Computed values

| Compound | System | Theory | Remark | Result |
|---|---|---|---|---|
| a-HfO2 slab with 6.7 surface OH per nm² | reaction Hf(OiPr)4 → Hf(OiPr)3* + OiPr* (Hf(OiPr)4 = tetraisopropoxohafnium), slab cell with a surface area of 2.39 nm² | r²SCAN+rVV10 | one patch of a glass that a learned potential made; other bonds change too | length of the new Hf-O bond in the product (shorter of two) 2.03 Å; length of the new Hf-O bond in the product (longer of two) 2.05 Å |
| TiN(111) surface with a full O monolayer at bulk-continuation N sites, one in three O present as O-H | reaction CoCp(CO)2 → Co(C5H5)(CO)* + CO (CoCp(CO)2 = dicarbonyl(cyclopentadienyl)cobalt), slab cell with a surface area of 0.93 nm² | RPBE//r²SCAN+rVV10 | r2SCAN+rVV10 missed its lab check on barriers; a lower path may exist; a structure isn't fully relaxed | activation barrier relative to the adsorbed state 2.36 eV; ETS relative to the separated reactants 2.49 eV |